r2SCAN meta-GGA predicts that Al₈Ga (space group I4/mmm) has a calculated electronic band gap of 0.00 eV.
DFT (PBEsol) predicts that Al₄P₂AsSb (space group Amm2) (-1.5% biaxial strain in the (001) plane) has a cell volume per atom of 22.7 A^3/atom.
PET-MAD-S 1.6 (machine-learned potential) gives RbNaSn2Cl6 (space group R3) a single-crystal elastic constant C44 of 4.53 GPa, a Poisson's ratio (Voigt–Reuss–Hill average) of 0.314, a polycrystalline P-wave velocity of 2.022 km/s, a shear sound speed (polycrystalline) of 1.053 km/s and a Debye temperature from elastic constants of 109.6 K.
DFT (PBEsol) gives Pd₅GeP (space group P4/mmm) an enthalpy of formation of -0.51 eV atom⁻¹.